DFT results

compound & symmetry & case & functional & remark & result & measured \\
\hline
orthorhombic IrAgCu2 & #25 & - & HSE06 & - & formation energy 0.3 eV per atom & - \\
orthorhombic Cu2SnSSe2 & #36 & - & PBEsol & - & calculated electronic band gap 0.0 eV & - \\
monoclinic WVGeSi3 & #8 & - & PET-OMAD-S (machine-learned potential) & - & formation energy -0.4 eV per atom & - \\
CrCo2Al & Fm-3m & -1% biaxial strain in the (001) plane & PET-OMat-S (machine-learned potential) & - & frequency of the lowest Γ-point optical mode (negative values denote imaginary frequencies) 219.0 cm⁻¹ & - \\
orthorhombic LiAg3O2 & #38 & - & r²SCAN & - & average distance between Ag and its 3 nearest neighbours 2.304 Å & - \\
cubic LiAg3TiS4 & #215 & - & PBEsol+U & - & hole effective mass (harmonic mean over directions) 0.649 mₑ; G_VRH 12.77 GPa; isotropic Young's modulus in the Voigt–Reuss–Hill (VRH) scheme 34.36 GPa; elastic modulus C11 68.46 GPa; elastic modulus C12 21.26 GPa; elastic modulus C44 8.25 GPa & - \\
orthorhombic Ta3PtN & #47 & - & PBEsol & - & density of states within about 0.2 eV of the Fermi energy 0.648 states/eV per atom & - \\
tetragonal VMoPd & #129 & - & PET-OMAD-S (machine-learned potential) & - & formation energy -0.2 eV per atom & - \\
Al5P4As & I-4 & at 1 GPa & r²SCAN & - & calculated electronic band gap 1.9 eV & - \\
rhombohedral tungsten disulfide & - & +3% shear strain between [1-100] and [11-20] & DD-r2SCANH & - & calculated minimum vertical band gap 2.347 eV & unstrained WS2 (3R, R3m): smallest direct gap = 2.06 eV (77 K, A exciton transition energy, exciton binding not added) \\
CaLaIrCu & Amm2 & - & HSE06 & - & frequency of the lowest Γ-point optical mode (negative values denote imaginary frequencies) 78.91 cm⁻¹ & - \\
monoclinic SiSSe & #12 & at 4 GPa & LDA & doubtful: it relaxed to a cell whose proportions differ from the given one's by over 8% & frequency of the lowest Γ-point optical mode (negative values denote imaginary frequencies) 92.16 cm⁻¹ & - \\
Ti3AlC2 & P63/mmc & - & TM & - & mean atomic volume 13 Å³ per atom & - \\
tetragonal BNbO4 & #82 & on the lattice of BVO4 & LDA+U & without LO-TO splitting & maximum zone-center phonon frequency (no LO-TO splitting) 1021 cm⁻¹ & - \\
rhombohedral KLi6PO6 & #166 & - & r²SCAN & - & mean atomic volume 9 Å³ per atom & - \\
trigonal Mg2CdZn3S6 & #156 & - & r²SCAN & - & formation energy -1.0 eV per atom & - \\